DFT results

crystal & system & functional & remark & result \\
\hline
vacant O site in amorphous In$_2$O$_3$ & simulation cell of 180 atoms, sample ID 2 & HISS & a learned potential made the glass; not checked against measurements; corrected for the glass's own relaxation & long-range migration barrier from the deepest site (charge +2) 1.03 eV \\
H interstitial in an amorphous In-Zn mixed oxide (In:Zn = 2:1 by moles of metal) & simulation cell of 168 atoms, sample ID 8 & HSE06 (relaxed in HSE06) & a learned potential made the glass; the activation energy is too high, to judge by measurements; corrected for the glass's own relaxation & long-range migration barrier from the deepest site (charge +1) 1.34 eV \\
H_i defect in amorphous In-Ga-Zn oxide, cation ratio In:Ga:Zn = 1:1:4 & simulation cell of 156 atoms, sample ID 3 & HSE & a learned potential made the glass; the activation energy is too high, to judge by measurements & long-range migration barrier from the deepest site (charge +1) 1.22 eV \\
an O vacancy in amorphous In-Ga-Zn oxide (In:Ga:Zn = 3:1:1) & 168-atom sample no. 5 & HISS & a learned potential made the glass; not checked against measurements; corrected for the glass's own relaxation & long-range migration barrier from the deepest site (charge +2) 1.10 eV \\
H_i defect in amorphous In-Ga-Zn oxide, cation ratio In:Ga:Zn = 2:2:1 & simulation cell of 168 atoms, sample ID 3 & DD-PBE0 & a learned potential made the glass; the activation energy is too high, to judge by measurements & long-range migration barrier from the deepest site (charge +1) 1.36 eV \\
O-site vacancy in 1:1 In:Ga amorphous oxide (cation atomic ratio) & mean across samples & HSE06 (relaxed in HSE06) & a learned potential made the glass; not checked against measurements & long-range migration barrier from the deepest site (charge +2) 1.43 eV \\
H interstitial in an amorphous Ga-Zn mixed oxide (Ga:Zn = 1:5 by moles of metal) & simulation cell of 150 atoms, sample ID 4 & HISS & a learned potential made the glass; the activation energy is too high, to judge by measurements & long-range migration barrier from the deepest site (charge +1) 1.09 eV \\
hydrogen interstitial in melt-quenched amorphous InGaZnO$_4$ (270 K/ps) & simulation cell of 168 atoms, sample ID 6 & HSE06 (relaxed in HSE06) & a learned potential made the glass; the activation energy is too high, to judge by measurements & long-range migration barrier from the deepest site (charge +1) 1.39 eV \\
O-site vacancy in 1:1 Ga:Zn amorphous oxide (cation atomic ratio) & simulation cell of 162 atoms, sample ID 5 & HSE & a learned potential made the glass; not checked against measurements; a lower path may be missing & long-range migration barrier from the deepest site (charge +2) 1.70 eV \\
H_i defect in amorphous In-Ga-Zn oxide, cation ratio In:Ga:Zn = 1:3:2 & simulation cell of 168 atoms, sample ID 5 & HSE & a learned potential made the glass; the activation energy is too high, to judge by measurements & long-range migration barrier from the deepest site (charge +1) 1.49 eV \\
interstitial H in amorphous In-Zn oxide (In:Zn = 1:1) & 162-atom sample no. 3 & DD-PBE0 & a learned potential made the glass; the activation energy is too high, to judge by measurements & long-range migration barrier from the deepest site (charge +1) 1.16 eV \\
H interstitial in an amorphous In-Ga mixed oxide (In:Ga = 3:1 by moles of metal) & simulation cell of 180 atoms, sample ID 6 & HISS & a learned potential made the glass; the activation energy is too high, to judge by measurements; the highest saddle's energy is only estimated & long-range migration barrier from the deepest site (charge +1) 1.11 eV \\
interstitial H in amorphous In-Zn oxide (In:Zn = 1:3) & 153-atom sample no. 7 & HSE & a learned potential made the glass; the activation energy is too high, to judge by measurements & long-range migration barrier from the deepest site (charge +1) 1.40 eV \\
oxygen vacancy in 10:1:1 amorphous In-Ga-Zn oxide (In:Ga:Zn cation ratio) & mean across samples & r²SCAN & a learned potential made the glass; not checked against measurements & long-range migration barrier from the deepest site (charge +2) 1.23 eV \\
H interstitial in an amorphous Ga-Zn mixed oxide (Ga:Zn = 1:2 by moles of metal) & simulation cell of 156 atoms, sample ID 6 & r²SCAN & a learned potential made the glass; the activation energy is too high, to judge by measurements; a lower path may be missing & long-range migration barrier from the deepest site (charge +1) 1.30 eV \\
H_i defect in amorphous In-Ga-Zn oxide, cation ratio In:Ga:Zn = 3:2:1 & simulation cell of 174 atoms, sample ID 2 & r²SCAN & a learned potential made the glass; the activation energy is too high, to judge by measurements & long-range migration barrier from the deepest site (charge +1) 1.11 eV \\
H interstitial in an amorphous In-Ga mixed oxide (In:Ga = 1:5 by moles of metal) & simulation cell of 180 atoms, sample ID 7 & r²SCAN & a learned potential made the glass; the activation energy is too high, to judge by measurements & long-range migration barrier from the deepest site (charge +1) 1.29 eV \\
H_i defect in amorphous In-Ga-Zn oxide, cation ratio In:Ga:Zn = 5:1:3 & simulation cell of 168 atoms, sample ID 2 & HSE06 (relaxed in HSE06) & a learned potential made the glass; the activation energy is too high, to judge by measurements & long-range migration barrier from the deepest site (charge +1) 1.69 eV \\
oxygen vacancy in 1:1:2 amorphous In-Ga-Zn oxide (In:Ga:Zn cation ratio) & simulation cell of 162 atoms, sample ID 5 & HISS & a learned potential made the glass; not checked against measurements & long-range migration barrier from the deepest site (charge +2) 1.44 eV \\
H interstitial in an amorphous Ga-Zn mixed oxide (Ga:Zn = 2:1 by moles of metal) & simulation cell of 168 atoms, sample ID 7 & r²SCAN & a learned potential made the glass; the activation energy is too high, to judge by measurements & long-range migration barrier from the deepest site (charge +1) 1.25 eV \\
O-site vacancy in 5:1 Ga:Zn amorphous oxide (cation atomic ratio) & simulation cell of 174 atoms, sample ID 1 & r²SCAN & a learned potential made the glass; not checked against measurements; corrected for the glass's own relaxation; a lower path may be missing & long-range migration barrier from the deepest site (charge +2) 1.95 eV \\
vacant O site in amorphous Ga$_2$O$_3$ & simulation cell of 180 atoms, sample ID 6 & HSE06 (relaxed in HSE06) & a learned potential made the glass; not checked against measurements; corrected for the glass's own relaxation & long-range migration barrier from the deepest site (charge +2) 1.78 eV \\
an O vacancy in amorphous In-Ga-Zn oxide (In:Ga:Zn = 2:1:1) & 171-atom sample no. 2 & r²SCAN & a learned potential made the glass; not checked against measurements; corrected for the glass's own relaxation & long-range migration barrier from the deepest site (charge +2) 1.11 eV \\
H_i defect in amorphous In-Ga-Zn oxide, cation ratio In:Ga:Zn = 3:1:2 & simulation cell of 168 atoms, sample ID 5 & HSE & a learned potential made the glass; the activation energy is too high, to judge by measurements; the highest saddle's energy is only estimated & long-range migration barrier from the deepest site (charge +1) 1.24 eV \\